compound & space group & case & functional & remark & result & observed \\
\hline
Ga2Al3Sb5 & No. 5 & substitutional Cd impurity at the Ga site, 1/6 substitution & DFT (r2SCAN) & doubtful & ΔE_sub 0.73 eV & - \\
CoNiAl5 & Cm & (010) surface, 5.6 Å film & DFT (r2SCAN) & - & electron work function 4.42 eV & - \\
Ga3Al2Sb5 & No. 44 & (100) face, 8.7 Å slab & DFT (r2SCAN) & - & EA 3.95 eV & - \\
Ba3Hf2SnO9 & P-3m1 & neutral Ba vacancy (site 2 of 2), 30-atom cell & DFT (PBE) & - & total spin moment per cell 1.993 μ_B; largest atomic spin magnetic moment 0.224 μ_B & - \\
MgCdZnO3 & No. 156 & substitutional N impurity at the O site (next to 3 Cd and 1 Mg), 1/18 substitution & AM05 & - & total spin moment per cell 1.037 μ_B; largest atomic spin magnetic moment 0.452 μ_B & - \\
InGaAsSb & No. 160 & (11-20) face, 8.5 Å slab & r2SCAN+SOC & - & calculated energy gap 1.01 eV & - \\
Si6Ge2CSn3 & No. 8 & - & SevenNet-0 (machine-learned potential) & doubtful: it relaxed to a cell whose proportions differ from the given one's by over 8% & polycrystalline shear modulus in the Voigt-Reuss-Hill approximation 20.14 GPa; Hill-averaged Young's modulus 53.84 GPa; highest zone-center phonon frequency of the computed cell 536.5 cm^-1; ν_VRH 0.337; Vickers hardness (empirical model) 3.041 GPa; longitudinal sound speed in the polycrystalline material 4.367 km/s & - \\
fcc Pd & - & - & WC & doubtful & density of electronic states g(E) within roughly 0.4 eV on either side of the Fermi level 1.669 states/eV per atom & - \\
wurtzite AlN & - & (10-10) face, 16.2 Å slab & DFT (r2SCAN) & - & EA 2.55 eV & AlN (P63mc): electron affinity = 1.9 eV \\
Hf4ZrN5 & No. 12 & substitutional H impurity at the N site (site 3 of 3), 1/15 substitution & DFT (PBE) & - & density of electronic states g(E) within roughly 0.4 eV on either side of the Fermi level 0.294 states/eV per atom & - \\
WMo2Si6 & No. 21 & (001) face, 6.6 Å slab & MS2 & doubtful: it includes the strain energy of another functional's geometry & surface formation energy 2.27 J m-2 & - \\
In3GaAs4 & R3m & Te substituting for As (site 4 of 4), 1 in 16 & DFT (r2SCAN) & doubtful & ΔE_sub 0.58 eV & - \\